DFT results

Task: estimate the r2SCAN+SOC result for Mg3La (P63/mmc).
Answer: calculated energy band gap 0.00 eV
Experimentally, Mg3La (Fm-3m) has a band gap of 0 eV (a metal, no gap).

Q: What does HSE06 give for AgRhGeS4 (Imma) (on the lattice of AgRhSnS4)?
A: The calculated energy band gap is 1.40 eV.